compound & case & method & remark & quadrupole coupling C_Q of ¹¹⁵In [MHz] & field-gradient asymmetry η \\
\hline
InGaZnO4 (amorphous) & In atom (with a share of the trapped electrons; neighbours O at 2.15, 2.16, 2.19 and 2.20 Å; nearest metal Ga at 2.92 Å; 4.7 Å from the defect) at an O vacancy holding one H (charge -1; as H on metal; the missing O was bonded to 2 Ga and 1 Zn; nearest metals Ga at 1.9 Å, Zn at 2.5 Å, Ga at 2.9 Å, Ga at 3.1 Å and In at 3.6 Å) & LAK on r²SCAN geometries & such values missed their lab check, which had only other elements; a learned potential made the glass; metals trap two of the electrons, and in HSE06 such forms are almost never as stable as charge +1; includes a lasting rearrangement of the glass & 176 & 0.23 \\